{"compound": "hexagonal TaMoC₂", "space_group": "P6₃/mmc", "method": "r2SCAN", "D(E) averaged from about 0.2 eV below to about 0.2 eV above EF [states/eV per atom]": 0.435}
{"compound": "tetragonal NiTi₂La", "space_group": "P4/mmm", "system": "keeping the LaSc₂Ni lattice", "method": "BEEF-vdW", "D(E) averaged from about 0.2 eV below to about 0.2 eV above EF [states/eV per atom]": 2.183, "mean carrier speed at the Fermi energy [10⁵ m/s]": 1.626}